Simulation summary

At the r2SCAN+rVV10 level, amorphous H40N30B20Si10 at 2.261 g/cm³ (remark: a learned potential made the glass) shows a constant-volume specific heat (harmonic approximation, 100 K) of 0.215 J/(g K), a constant-volume specific heat (harmonic approximation, 150 K) of 0.400 J/(g K), a constant-volume specific heat (harmonic approximation, 200 K) of 0.590 J/(g K), a constant-volume specific heat (harmonic approximation, 250 K) of 0.780 J/(g K), a constant-volume specific heat (harmonic approximation, 300 K) of 0.959 J/(g K) and a constant-volume specific heat (harmonic approximation, 400 K) of 1.27 J/(g K).
According to r²SCAN, substitutional Fe on the Hf site (Fe_Hf) in non-crystalline O66.67Hf16.67Si16.67 (arithmetic mean over sites) (remark: the same calculation in HSE06 failed its lab check; a learned potential made the glass) has a (+/0) defect level above the top of the valence band of -0.07 eV, a (0/-) defect level above the top of the valence band of 1.17 eV, a (-/2-) defect level above the top of the valence band of 3.14 eV, a (2-/3-) defect level above the top of the valence band of 4.77 eV and a (+/-) defect level above the top of the valence band of 0.55 eV.